compound & symmetry & functional & B_0 [GPa] \\
\hline
CrGeO₄ & No. 109 & DFT-r2SCAN & 258 \\
Zn₄B₆O₁₂Se & No. 217 & r2SCAN+rVV10 & 194 \\
Sr2AgScO4 & P4/mmm & DFT-r2SCAN & 96 \\
Mn₂ZrS₆ & No. 164 & r2SCAN+rVV10 & 38 \\
Sc₂SiSe & No. 166 & r2SCAN+rVV10 & 82 \\
MnRhAl₂ & No. 139 & r2SCAN+rVV10 & 144 \\
Al₅Ti₃N₈ & No. 166 & DFT-r2SCAN & 277 \\
half-Heusler HoNiBi & - & DFT-r2SCAN & 91 \\